Computed values

## MgVNi2 (P4/mmm)
r²SCAN results
colour CIELAB (L*): 78
colour CIELAB (a*): -2
colour CIELAB (b*): -1
colour CIELAB (C*): 2

## Cu3Ag (C2/m)
r²SCAN results
colour CIELAB (L*): 86
colour CIELAB (a*): 3
colour CIELAB (b*): 9
colour CIELAB (C*): 9

## ThAu2Al2 (P4/nmm)
r²SCAN results
colour CIELAB (L*): 79
colour CIELAB (a*): -3
colour CIELAB (b*): 3
colour CIELAB (C*): 4

## TmCoC2 (Amm2)
r²SCAN results
colour CIELAB (L*): 66
colour CIELAB (a*): 6
colour CIELAB (b*): -4
colour CIELAB (C*): 7

## Ca5Mg4Ag (P4/mmm)
r²SCAN results
colour CIELAB (L*): 80
colour CIELAB (a*): 2
colour CIELAB (b*): 0.00
colour CIELAB (C*): 2

## HfNiZn2 (Cmcm)
r²SCAN results
colour CIELAB (L*): 78
colour CIELAB (a*): 1
colour CIELAB (b*): -2
colour CIELAB (C*): 2

## Ca2Pd3PtGe4 (P-4m2)
r²SCAN results
colour CIELAB (L*): 85
colour CIELAB (a*): -2
colour CIELAB (b*): 17
colour CIELAB (C*): 18

## Au5Si2Bi2 (P-1)
r²SCAN results
colour CIELAB (L*): 84
colour CIELAB (a*): 1
colour CIELAB (b*): 4
colour CIELAB (C*): 4

## dhcp palladium
r²SCAN results
colour CIELAB (L*): 87
colour CIELAB (a*): 0.00
colour CIELAB (b*): 3
colour CIELAB (C*): 3

## AuZr4S8 (F-43m)
r²SCAN results
colour CIELAB (L*): 68
colour CIELAB (a*): -8
colour CIELAB (b*): 6
colour CIELAB (C*): 10

## ordered Zr0.5Ti0.5N (I41/amd)
r²SCAN results
colour CIELAB (L*): 85
colour CIELAB (a*): 6
colour CIELAB (b*): 34
colour CIELAB (C*): 34

## ZrPtGe (Pnma)
r²SCAN results
colour CIELAB (L*): 76
colour CIELAB (a*): 3
colour CIELAB (b*): 1
colour CIELAB (C*): 3

## Ca3Ir (Cmcm)
r²SCAN+rVV10 results
colour CIELAB (L*): 76
colour CIELAB (a*): -1
colour CIELAB (b*): 5
colour CIELAB (C*): 5

## Eu3Ga8 (Immm)
r²SCAN results
colour CIELAB (L*): 78
colour CIELAB (a*): 1
colour CIELAB (b*): 1
colour CIELAB (C*): 2

## AgAuSn4 (P2/m)
r²SCAN results
colour CIELAB (L*): 91
colour CIELAB (a*): -1
colour CIELAB (b*): 6
colour CIELAB (C*): 6

## Hf2Rh5Ir (Pbam)
r²SCAN results
colour CIELAB (L*): 77
colour CIELAB (a*): 17
colour CIELAB (b*): 2
colour CIELAB (C*): 17

## Ag3Zn2Ga4 (P3m1)
r²SCAN results
colour CIELAB (L*): 93
colour CIELAB (a*): 0.00
colour CIELAB (b*): 0.00
colour CIELAB (C*): 0.00

## Zr2PtAl2 (P4/mbm)
r²SCAN results
colour CIELAB (L*): 77
colour CIELAB (a*): -1
colour CIELAB (b*): 3
colour CIELAB (C*): 3

## SrRh2Zn (R-3m)
r²SCAN results
colour CIELAB (L*): 72
colour CIELAB (a*): 2
colour CIELAB (b*): 2
colour CIELAB (C*): 3

## YTi2Ir3 (P4/mmm)
r²SCAN results
colour CIELAB (L*): 79
colour CIELAB (a*): 0.00
colour CIELAB (b*): 6
colour CIELAB (C*): 6

## LaMg10Ag2 (Fmmm)
r²SCAN results
colour CIELAB (L*): 88
colour CIELAB (a*): 3
colour CIELAB (b*): 3
colour CIELAB (C*): 4

## La2Ag6Al9 (P6/mmm)
r²SCAN results
colour CIELAB (L*): 82
colour CIELAB (a*): 1
colour CIELAB (b*): 4
colour CIELAB (C*): 4

## CaMgGa2Al2 (P-3m1)
r²SCAN results
colour CIELAB (L*): 84
colour CIELAB (a*): 1
colour CIELAB (b*): -5
colour CIELAB (C*): 5

## YZrCu (P4/nmm)
r²SCAN results
colour CIELAB (L*): 77
colour CIELAB (a*): 5
colour CIELAB (b*): 5
colour CIELAB (C*): 6